Relaxed structures from a DFT study of these cases:
- an N vacancy with added 2 H near the interface of Si3N4 on Si(001)
- an N vacancy near the interface of Si3N4 on Si(001)

They can include metastable forms and reference structures, such as a clean host or a free molecule. Learned potentials proposed many of the starting structures, and made any amorphous part.

A periodic cell (H20N71Si163, charge -1), relaxed in r2SCAN:
254
Lattice="11.5491 0 0 0 11.5491 0 0.5542 0.4135 28.1478" pbc="T T T"
N 6.888 3.52 0.037
Si 6.569 8.938 0.025
N 11.427 5.017 0.117
N 6.56 10.626 0.119
H 0.107 5.993 0.262
N 4.054 3.938 0.483
N 4.159 0.205 0.571
Si 9.717 0.443 0.782
Si 9.936 4.548 0.973
Si 9.719 8.46 0.973
Si 2.496 3.445 1.143
Si 5.661 3.792 1.212
Si 2.548 11.51 1.225
Si 2.821 7.713 1.325
Si 5.649 11.4 1.403
Si 5.219 7.826 1.536
Si 9.973 2.357 2.204
Si 2.129 5.651 2.339
Si 9.771 6.38 2.374
Si 5.893 5.803 2.505
Si 9.634 10.2 2.482
Si 5.997 1.905 2.57
Si 2.164 9.629 2.568
Si 2.272 1.793 2.702
Si 5.72 9.668 2.924
Si 8.041 2.154 3.716
Si 0.187 6.051 3.695
Si 0.203 2.14 3.781
Si 7.876 6.047 3.77
Si 0.101 9.876 3.764
Si 3.969 5.768 3.882
Si 7.826 9.843 3.95
Si 4.15 1.923 4.05
Si 3.841 9.73 4.212
Si 0.181 4.103 5.103
Si 7.928 4.073 5.109
Si 0.167 7.92 5.138
Si 0.165 0.218 5.189
Si 7.893 0.266 5.221
Si 7.852 7.884 5.24
Si 4.045 3.923 5.294
Si 3.949 7.697 5.313
Si 4.005 0.117 5.489
Si 9.826 4.057 6.51
Si 9.809 7.859 6.55
Si 9.808 0.177 6.596
Si 2.06 4.029 6.557
Si 6.017 4.029 6.554
Si 2.02 7.845 6.61
Si 5.928 7.839 6.596
Si 2.011 0.2 6.684
Si 6.011 0.184 6.681
Si 9.807 2.15 7.91
Si 9.808 5.948 7.93
Si 9.802 9.768 7.949
Si 5.971 2.147 7.974
Si 2.034 2.153 7.98
Si 2.049 5.931 7.955
Si 5.962 5.931 7.953
Si 2.063 9.766 7.972
Si 5.967 9.756 7.972
Si 4.002 2.157 9.29
Si 7.904 2.152 9.309
Si 11.68 2.153 9.343
Si 11.705 5.934 9.333
Si 4.003 5.958 9.281
Si 7.881 5.951 9.305
Si 7.879 9.742 9.337
Si 11.711 9.748 9.35
Si 4.013 9.777 9.304
Si 4.009 0.19 10.592
Si 7.883 0.189 10.597
Si 11.707 0.18 10.622
Si 3.991 4.073 10.676
Si 7.873 4.069 10.705
Si 11.707 4.063 10.737
Si 4.007 7.848 10.695
Si 7.864 7.821 10.734
Si 11.717 7.819 10.743
Si 5.942 0.23 11.917
Si 2.094 0.213 11.953
Si 5.91 4.09 12.035
Si 9.788 11.68 11.963
Si 2.102 4.085 12.091
Si 9.785 4.077 12.084
Si 2.109 7.835 12.117
Si 5.911 7.833 12.096
Si 9.784 7.788 12.105
Si 5.874 2.135 13.309
Si 9.792 2.068 13.264
Si 9.782 9.766 13.348
Si 2.063 9.862 13.321
Si 5.969 9.877 13.27
Si 2.134 2.112 13.351
Si 2.129 5.935 13.597
Si 5.874 5.915 13.554
Si 9.787 5.92 13.588
Si 7.841 2.026 14.531
Si 11.712 2.043 14.591
Si 4.037 10.03 14.56
Si 7.852 9.748 14.677
Si 11.695 9.789 14.703
Si 4.016 2.211 14.785
Si 7.799 5.846 14.922
Si 11.746 5.93 14.978
Si 4.018 5.927 15.106
Si 7.837 11.728 15.931
Si 4.123 8.221 15.951
Si 11.625 11.74 16.005
Si 4.009 0.293 16.107
Si 7.845 3.741 16.086
Si 11.699 3.806 16.103
Si 7.771 7.872 16.141
Si 11.828 7.984 16.228
Si 3.981 3.82 16.578
H 9.602 9.798 17.109
Si 9.676 0.687 17.288
Si 9.777 3.157 17.29
Si 9.738 8.313 17.306
Si 1.984 0.261 17.366
Si 2.354 8.681 17.358
Si 6.011 11.712 17.395
Si 5.903 8.534 17.452
Si 6.147 3.213 17.657
Si 1.795 3.336 17.738
N 6.054 10.135 18.169
N 2.108 10.251 18.187
N 6.246 1.554 18.463
N 1.615 1.659 18.45
N 2.76 7.475 18.542
N 5.652 7.379 18.719
H 6.351 6.64 18.756
N 9.778 3.978 18.884
N 6.618 4.341 18.942
N 1.318 4.551 18.945
H 11.583 7.25 18.888
H 6.749 10.098 18.923
N 3.989 5.14 19.407
Si 4.17 6.866 19.403
N 11.149 9.9 19.408
Si 9.94 11.161 19.406
Si 1.347 7.401 19.546
Si 9.838 8.721 19.617
Si 8.185 4.053 19.68
Si 1.277 10.181 19.737
Si 11.319 4.241 19.76
Si 0.808 1.362 20.046
N 8.77 10.081 20.127
N 10.694 0.856 20.242
Si 5.311 4.309 20.184
Si 6.317 1.685 20.253
Si 2.451 4.972 20.27
H 10.082 1.628 20.485
N 7.746 2.622 20.636
N 0.513 2.919 20.647
N 1.641 8.791 20.552
N 4.993 2.711 20.657
N 1.685 11.55 20.721
N 1.718 6.405 20.816
H 3.925 10.02 20.847
N 9.298 7.757 20.976
N 8.387 5.035 21.088
H 6.12 8.638 21.054
N 4.163 7.218 21.168
N 10.95 5.062 21.266
N 5.876 0.578 21.505
Si 2.598 7.795 21.542
N 5.762 5.119 21.644
H 6.541 5.761 21.574
Si 8.338 9.221 21.595
Si 9.589 6.141 21.672
N 6.615 9.243 21.709
N 3.069 4.534 21.828
N 3.918 10.197 21.849
Si 11.263 3.472 22.04
Si 8.292 3.57 21.994
Si 4.686 1.878 22.207
Si 4.292 5.765 22.218
Si 5.613 10.568 22.244
N 9.79 2.747 22.348
Si 2.597 11.359 22.309
H 11.617 8.736 22.493
H 1.958 1.167 22.69
H 3.821 0.679 22.755
Si 2.657 3.127 22.782
H 11.041 11.563 22.799
N 2.41 8.031 23.146
N 11.313 7.951 23.057
N 0.876 3.19 23.211
N 8.966 9.525 23.228
N 9.283 6.41 23.404
H 0.845 5.074 23.62
N 8.016 3.794 23.705
N 8.223 0.926 23.85
N 5.439 2.059 23.839
Si 9.818 8.07 23.826
N 10.908 11.5 23.808
Si 9.126 2.391 23.886
N 4.25 5.939 23.939
Si 1.09 7.379 23.949
N 2.104 10.685 23.896
N 6.003 10.814 23.974
N 1.359 5.761 24.147
Si 9.239 11.068 24.17
H 4.478 7.857 24.285
Si 6.566 0.87 24.41
N 3.084 3.525 24.41
Si 2.684 9.138 24.393
Si 8.41 5.312 24.475
N 4.324 8.75 24.747
Si 0.492 2.765 24.812
Si 2.832 5.191 24.767
Si 0.826 11.499 24.77
N 7.064 6.285 24.901
N 10.318 2.509 25.03
Si 5.516 5.627 25.038
Si 4.483 2.804 25.09
Si 5.553 9.761 25.271
N 1.412 8.317 25.384
N 1.311 1.461 25.504
N 10.099 8.375 25.555
N 5.257 4.137 25.829
N 11.973 4.037 25.943
N 8.826 10.826 25.851
N 9.139 4.871 26.001
N 11.9 10.67 26.145
N 6.58 0.977 26.171
Si 10.334 3.702 26.228
N 3.936 1.724 26.326
N 7.003 8.831 26.288
Si 11.674 8.989 26.272
Si 8.834 9.216 26.351
N 2.829 5.355 26.509
Si 6.795 7.065 26.452
N 4.754 10.558 26.524
N 5.221 6.518 26.596
Si 2.31 1.708 26.922
Si 5.042 0.616 26.99
H 4.055 10.009 27.004
Si 8.002 11.923 27.014
Si 4.454 5.072 27.088
Si 1.432 4.571 27.163
H 10.21 3.235 27.609
Si 8.613 5.065 27.666
N 7.822 6.568 27.695
Si 12.003 11.051 27.813
N 9.031 1.308 27.898
N 2.085 3.174 27.942
H 2.991 8.312 28.044
N 11.613 9.222 28.042
N 2.034 11.875 27.989
H 7.774 2.962 28.123
H 8.418 7.295 28.079
N 8.854 8.998 28.066

A periodic cell (H20N71Si163, charge +1), relaxed in r2SCAN:
254
Lattice="11.5491 0 0 0 11.5491 0 0.5542 0.4135 28.1478" pbc="T T T"
N 6.855 3.533 0.026
Si 6.557 8.946 0.046
N 11.4 5.027 0.12
N 6.524 10.636 0.083
H 0.161 5.958 0.368
N 4.141 0.222 0.543
N 4.043 3.903 0.472
Si 9.702 0.46 0.785
Si 9.911 4.569 0.997
Si 9.718 8.48 0.959
Si 2.482 3.442 1.157
Si 5.647 3.792 1.229
Si 2.533 11.514 1.223
Si 2.808 7.718 1.321
Si 5.632 11.417 1.394
Si 5.203 7.827 1.541
Si 9.953 2.368 2.216
Si 2.129 5.658 2.349
Si 9.765 6.406 2.379
Si 5.883 5.808 2.512
Si 9.632 10.211 2.475
Si 5.987 1.908 2.58
Si 2.158 9.633 2.565
Si 2.255 1.788 2.708
Si 5.712 9.68 2.914
Si 8.029 2.156 3.728
Si 0.182 6.055 3.701
Si 0.188 2.143 3.787
Si 7.87 6.055 3.775
Si 0.097 9.883 3.764
Si 3.966 5.77 3.892
Si 7.82 9.852 3.943
Si 4.138 1.923 4.056
Si 3.836 9.734 4.21
Si 0.176 4.106 5.108
Si 7.924 4.079 5.115
Si 0.164 7.926 5.141
Si 0.158 0.22 5.196
Si 7.888 0.266 5.228
Si 7.846 7.893 5.24
Si 4.042 3.923 5.301
Si 3.945 7.703 5.317
Si 4 0.116 5.494
Si 9.822 4.057 6.516
Si 9.804 0.175 6.602
Si 2.057 4.029 6.563
Si 6.015 4.03 6.56
Si 2.017 7.847 6.614
Si 5.925 7.841 6.6
Si 9.804 7.86 6.551
Si 2.008 0.199 6.689
Si 6.007 0.183 6.686
Si 9.807 2.149 7.915
Si 9.807 5.949 7.933
Si 5.974 2.146 7.98
Si 2.035 2.151 7.986
Si 2.05 5.93 7.96
Si 5.963 5.932 7.958
Si 2.06 9.766 7.978
Si 5.965 9.755 7.978
Si 9.8 9.765 7.953
Si 7.906 2.149 9.316
Si 11.681 2.148 9.348
Si 4.005 2.154 9.295
Si 7.883 5.949 9.312
Si 11.705 5.93 9.336
Si 4.005 5.956 9.287
Si 7.879 9.738 9.341
Si 4.013 9.774 9.309
Si 11.709 9.743 9.355
Si 4.012 0.186 10.597
Si 7.887 0.183 10.603
Si 11.707 0.174 10.627
Si 3.998 4.069 10.683
Si 7.879 4.066 10.714
Si 11.709 4.058 10.741
Si 4.011 7.845 10.701
Si 7.869 7.818 10.742
Si 11.72 7.814 10.747
Si 5.947 0.221 11.922
Si 2.096 0.205 11.955
Si 5.917 4.083 12.044
Si 9.791 11.672 11.971
Si 2.106 4.077 12.093
Si 9.793 4.068 12.095
Si 2.113 7.828 12.121
Si 5.916 7.829 12.103
Si 9.792 7.782 12.112
Si 5.882 2.123 13.313
Si 9.793 2.057 13.275
Si 2.074 9.855 13.325
Si 5.981 9.87 13.281
Si 2.132 2.102 13.351
Si 9.799 9.758 13.358
Si 2.134 5.926 13.598
Si 5.883 5.911 13.562
Si 9.799 5.915 13.597
Si 7.843 2.006 14.547
Si 11.716 2.03 14.599
Si 4.046 10.015 14.568
Si 7.869 9.733 14.685
Si 11.715 9.791 14.715
Si 4.017 2.188 14.777
Si 7.81 5.84 14.929
Si 11.759 5.93 14.989
Si 4.021 5.917 15.106
Si 7.862 11.703 15.949
Si 4.137 8.207 15.962
Si 11.651 11.736 16.031
Si 4.021 0.28 16.114
Si 7.834 3.733 16.091
Si 11.681 3.799 16.104
Si 7.791 7.86 16.158
Si 11.862 7.989 16.239
Si 3.966 3.796 16.558
H 9.639 9.812 17.134
Si 9.7 0.681 17.31
Si 9.76 3.141 17.291
Si 9.771 8.322 17.3
Si 2.011 0.264 17.398
Si 2.389 8.689 17.389
Si 6.024 11.659 17.387
Si 5.917 8.492 17.465
Si 6.124 3.18 17.641
Si 1.779 3.33 17.727
N 6.065 10.093 18.193
N 2.168 10.27 18.252
N 6.26 1.512 18.457
N 1.635 1.666 18.5
N 2.784 7.443 18.558
N 5.66 7.311 18.722
H 6.375 6.59 18.773
N 9.738 3.957 18.902
N 1.273 4.549 18.933
H 11.587 7.298 18.916
H 6.807 10.066 18.901
N 6.545 4.259 18.988
N 3.955 5.053 19.441
Si 4.184 6.787 19.393
Si 9.997 11.177 19.435
Si 1.366 7.416 19.548
N 11.216 9.925 19.463
Si 9.907 8.727 19.602
Si 8.144 4.036 19.682
Si 11.281 4.243 19.748
Si 1.339 10.204 19.794
Si 0.854 1.401 20.094
N 8.825 10.082 20.136
Si 6.366 1.609 20.211
Si 5.236 4.163 20.216
N 10.758 0.844 20.321
Si 2.394 4.949 20.252
H 10.144 1.615 20.559
N 1.717 8.795 20.567
N 4.924 2.521 20.693
N 7.706 2.611 20.664
N 0.505 2.958 20.7
N 1.705 6.395 20.819
H 4.085 9.809 20.84
N 1.775 11.602 20.823
N 9.354 7.749 20.959
N 8.328 5.044 21.092
H 6.236 8.486 21.054
N 10.902 5.082 21.243
N 4.182 7.133 21.174
N 6.024 0.401 21.434
Si 2.622 7.743 21.535
H 6.51 5.552 21.591
Si 8.432 9.183 21.576
N 5.705 4.939 21.699
Si 9.56 6.145 21.659
N 6.722 9.077 21.727
N 3.024 4.496 21.819
N 4.085 10.052 21.83
Si 4.676 1.416 22.01
Si 11.178 3.536 22.044
Si 8.237 3.583 21.999
Si 4.277 5.707 22.219
Si 5.766 10.406 22.224
Si 2.922 11.322 22.171
H 2.664 2.061 22.271
N 9.728 2.79 22.373
H 11.589 8.74 22.469
H 11.048 11.59 22.747
Si 2.338 3.359 22.855
N 2.431 8.049 23.129
N 11.315 7.957 23.052
N 9.003 9.527 23.22
N 0.693 3.237 23.29
N 9.271 6.397 23.403
H 6.009 2.827 23.485
N 5.4 2.022 23.733
N 7.907 3.772 23.718
N 8.215 0.908 23.815
Si 9.826 8.062 23.83
N 2.221 10.848 23.774
N 10.934 11.532 23.761
Si 9.072 2.397 23.899
N 4.214 5.947 23.933
Si 1.108 7.435 23.938
N 6.021 10.762 23.954
N 1.343 5.8 24.159
H 4.451 7.862 24.249
Si 9.273 11.059 24.15
Si 2.709 9.222 24.325
Si 6.606 0.767 24.422
N 3.038 3.558 24.379
Si 8.369 5.319 24.477
H 0.585 5.289 24.605
N 4.324 8.756 24.713
Si 0.855 11.539 24.715
Si 2.821 5.246 24.795
Si 11.919 2.754 24.87
N 7.025 6.292 24.881
Si 5.485 5.63 25.031
N 10.22 2.491 25.091
Si 4.378 2.801 25.092
N 1.422 8.449 25.321
Si 5.567 9.717 25.287
N 1.298 1.5 25.481
N 10.106 8.386 25.549
N 5.224 4.106 25.774
N 8.818 10.827 25.824
N 11.897 4.059 25.968
N 9.084 4.88 26.003
N 6.563 0.975 26.137
N 11.912 10.727 26.096
Si 11.672 9.051 26.244
N 3.901 1.68 26.267
Si 10.249 3.703 26.279
N 6.983 8.827 26.262
Si 8.824 9.217 26.344
Si 6.769 7.066 26.447
N 2.81 5.33 26.523
N 4.732 10.553 26.487
N 5.2 6.483 26.585
Si 2.283 1.705 26.926
Si 5.027 0.598 26.981
H 4.041 10.004 26.982
Si 8.001 11.922 27.01
Si 4.442 5.039 27.094
Si 1.399 4.561 27.192
H 10.15 3.231 27.652
Si 8.58 5.088 27.689
N 7.797 6.59 27.687
Si 11.982 11.089 27.787
N 9.013 1.315 27.888
N 2.071 3.162 27.929
H 2.98 8.312 28.036
N 11.59 9.276 27.999
N 2.025 11.877 27.972
H 7.75 2.979 28.118
H 8.388 7.319 28.074
N 8.838 9.012 28.054

A periodic cell (H20N71Si163, charge +1), relaxed in r2SCAN:
254
Lattice="11.5491 0 0 0 11.5491 0 0.5542 0.4135 28.1478" pbc="T T T"
N 6.862 3.533 0.028
N 11.404 5.034 0.116
Si 6.566 8.943 0.059
N 6.537 10.63 0.103
H 0.162 5.968 0.362
N 4.046 3.902 0.471
N 4.145 0.215 0.552
Si 9.708 0.459 0.793
Si 9.919 4.569 0.996
Si 9.723 8.476 0.971
Si 2.485 3.443 1.156
Si 5.648 3.79 1.226
Si 2.536 11.516 1.225
Si 2.812 7.718 1.324
Si 5.634 11.412 1.401
Si 5.207 7.825 1.549
Si 9.96 2.37 2.218
Si 2.131 5.656 2.349
Si 9.77 6.402 2.384
Si 5.885 5.804 2.514
Si 9.634 10.21 2.482
Si 5.99 1.907 2.58
Si 2.158 9.634 2.566
Si 2.259 1.79 2.709
Si 5.712 9.678 2.923
Si 8.032 2.156 3.727
Si 0.187 6.054 3.704
Si 0.193 2.143 3.79
Si 7.872 6.053 3.776
Si 0.099 9.882 3.768
Si 3.967 5.768 3.894
Si 7.822 9.851 3.947
Si 4.141 1.923 4.056
Si 3.834 9.733 4.214
Si 0.179 4.105 5.111
Si 7.926 4.077 5.115
Si 0.166 7.925 5.143
Si 0.161 0.22 5.197
Si 7.89 0.267 5.228
Si 7.848 7.89 5.241
Si 4.043 3.921 5.303
Si 3.945 7.701 5.318
Si 4.001 0.116 5.495
Si 9.823 4.057 6.516
Si 9.805 0.175 6.603
Si 2.059 4.029 6.564
Si 6.017 4.03 6.56
Si 2.018 7.846 6.615
Si 5.926 7.841 6.599
Si 9.805 7.859 6.552
Si 2.009 0.2 6.69
Si 6.009 0.183 6.686
Si 9.808 2.149 7.915
Si 9.808 5.948 7.934
Si 5.974 2.146 7.979
Si 2.035 2.151 7.987
Si 2.051 5.93 7.96
Si 5.964 5.932 7.957
Si 2.062 9.766 7.977
Si 5.967 9.755 7.977
Si 9.801 9.766 7.952
Si 7.907 2.149 9.315
Si 11.681 2.149 9.348
Si 4.005 2.155 9.293
Si 7.884 5.949 9.311
Si 11.706 5.93 9.335
Si 4.006 5.956 9.286
Si 7.88 9.738 9.341
Si 4.014 9.775 9.307
Si 11.71 9.744 9.353
Si 4.013 0.186 10.594
Si 7.888 0.183 10.601
Si 11.709 0.175 10.625
Si 3.997 4.069 10.68
Si 7.879 4.066 10.711
Si 11.71 4.059 10.74
Si 4.011 7.846 10.699
Si 7.869 7.818 10.74
Si 11.721 7.815 10.745
Si 5.947 0.223 11.919
Si 2.098 0.206 11.953
Si 5.916 4.084 12.041
Si 9.793 11.672 11.968
Si 2.106 4.079 12.091
Si 9.793 4.07 12.092
Si 2.113 7.83 12.118
Si 5.915 7.83 12.1
Si 9.793 7.784 12.11
Si 2.135 2.103 13.348
Si 5.882 2.125 13.31
Si 9.797 2.058 13.27
Si 2.071 9.856 13.323
Si 5.979 9.873 13.277
Si 9.797 9.76 13.355
Si 2.135 5.928 13.595
Si 5.882 5.912 13.557
Si 9.8 5.917 13.593
Si 7.847 2.012 14.538
Si 11.719 2.03 14.594
Si 4.043 10.018 14.563
Si 7.866 9.739 14.68
Si 11.712 9.79 14.713
Si 4.019 2.193 14.776
Si 7.81 5.845 14.921
Si 11.761 5.927 14.985
Si 4.022 5.921 15.102
Si 7.861 11.711 15.94
Si 4.135 8.211 15.958
Si 11.646 11.736 16.026
Si 4.014 0.283 16.109
Si 7.848 3.741 16.081
Si 11.695 3.796 16.101
Si 7.783 7.865 16.15
Si 11.853 7.985 16.235
Si 3.972 3.803 16.557
H 9.63 9.807 17.132
Si 9.696 0.689 17.305
Si 9.773 3.151 17.286
Si 9.759 8.317 17.295
Si 2.003 0.26 17.394
Si 2.38 8.68 17.377
Si 6.019 11.672 17.372
Si 5.914 8.509 17.461
Si 6.136 3.21 17.628
Si 1.788 3.323 17.732
N 6.064 10.112 18.187
N 2.155 10.261 18.241
N 6.251 1.529 18.442
N 1.633 1.653 18.51
N 2.78 7.45 18.558
N 5.664 7.343 18.733
H 6.38 6.622 18.78
N 9.766 3.979 18.888
N 1.297 4.541 18.94
H 11.586 7.285 18.907
H 6.817 10.082 18.886
N 6.585 4.29 18.968
N 3.984 5.077 19.432
Si 4.187 6.814 19.398
N 11.19 9.914 19.44
Si 9.979 11.176 19.425
Si 1.361 7.402 19.543
Si 9.877 8.723 19.597
Si 8.181 4.054 19.675
Si 11.298 4.251 19.755
Si 1.305 10.175 19.761
Si 0.827 1.4 20.09
N 8.807 10.085 20.13
Si 6.403 1.632 20.176
Si 5.297 4.235 20.206
Si 2.426 4.948 20.248
N 10.74 0.836 20.318
H 10.127 1.598 20.593
N 7.749 2.618 20.632
N 1.698 8.79 20.573
N 5.011 2.596 20.726
N 0.495 2.953 20.698
N 1.704 6.382 20.812
H 4.117 9.859 20.831
N 1.727 11.565 20.816
N 9.343 7.758 20.964
H 6.222 8.559 21.021
N 8.349 5.047 21.088
N 10.912 5.086 21.248
N 4.168 7.162 21.174
N 6.072 0.46 21.477
Si 2.597 7.723 21.539
H 6.532 5.659 21.587
Si 8.422 9.197 21.585
N 5.743 5.027 21.674
Si 9.568 6.152 21.666
N 6.705 9.122 21.72
N 3.056 4.5 21.811
N 4.093 10.127 21.814
Si 11.173 3.533 22.049
Si 8.246 3.588 22.002
Si 5.025 1.668 22.157
H 2.558 2.087 22.165
Si 4.294 5.729 22.222
Si 2.743 11.131 22.158
Si 5.778 10.452 22.265
H 3.678 0.863 22.373
N 9.732 2.765 22.364
H 11.602 8.757 22.494
Si 2.343 3.352 22.833
H 11.026 11.602 22.76
N 11.321 7.966 23.062
N 2.431 8.05 23.134
N 8.999 9.535 23.224
N 0.696 3.258 23.289
N 9.28 6.414 23.406
N 7.959 3.804 23.717
N 8.214 0.924 23.841
N 5.389 1.962 23.804
Si 9.827 8.073 23.835
N 2.169 10.796 23.775
N 10.919 11.531 23.773
Si 9.075 2.41 23.905
N 4.231 5.95 23.932
Si 1.109 7.421 23.946
N 6.063 10.762 23.976
N 1.364 5.789 24.147
Si 9.252 11.072 24.166
N 3.064 3.537 24.349
H 4.473 7.864 24.256
Si 6.59 0.817 24.442
Si 2.711 9.183 24.368
Si 8.385 5.328 24.482
H 0.607 5.271 24.587
N 4.338 8.761 24.717
Si 0.825 11.541 24.734
Si 2.842 5.22 24.784
Si 11.931 2.759 24.865
N 7.04 6.302 24.887
Si 5.505 5.623 25.03
N 10.233 2.496 25.09
Si 4.433 2.786 25.05
N 1.423 8.422 25.343
Si 5.582 9.729 25.298
N 1.305 1.496 25.475
N 10.108 8.389 25.555
N 5.229 4.11 25.773
N 8.819 10.828 25.84
N 11.91 4.062 25.965
N 9.101 4.892 26.011
N 11.916 10.715 26.109
N 6.568 0.983 26.166
N 3.912 1.715 26.286
Si 10.262 3.708 26.278
N 6.987 8.829 26.279
Si 11.671 9.04 26.26
Si 8.826 9.218 26.356
N 2.818 5.318 26.512
Si 6.772 7.065 26.455
N 4.728 10.569 26.484
N 5.206 6.482 26.586
Si 2.298 1.716 26.925
Si 5.023 0.617 26.985
H 4.061 10.01 27.001
Si 8 11.924 27.024
Si 4.451 5.029 27.085
Si 1.407 4.566 27.191
H 10.168 3.235 27.652
Si 8.587 5.089 27.692
N 7.798 6.589 27.698
Si 11.991 11.087 27.799
N 9.022 1.315 27.897
N 2.063 3.165 27.939
H 2.988 8.315 28.039
N 11.598 9.27 28.012
N 2.031 11.882 27.971
H 7.755 2.978 28.117
H 8.394 7.317 28.081
N 8.847 9.006 28.064
